When ScPb2TaO6 (Amm2) is calculated with DFT-PBEsol, the calculated direct band gap is 2.783 eV.